Within r2SCAN with semicore states, an O atom (bonded to 4 Zn at 1.92 to 2.17 Å) in amorphous In-Zn oxide (In:Zn = 1:3) (defect-free, quenched sample 1) (remark: such values missed their lab check; a learned potential made the glass) is found to have a quadrupole coupling C_Q of ¹⁷O of -2.15 MHz.

An O atom (bonded to 2 In, 1 Ga and 1 Zn at 1.90 to 2.36 Å) in amorphous indium gallium zinc oxide with an atomic ratio of In:Ga:Zn = 1:1:4 (pristine, quenched model 4) was studied in LAK on r2SCAN geometries (remark: such values missed their lab check; a learned potential made the glass), where its quadrupole coupling C_Q of ¹⁷O equals -2.86 MHz.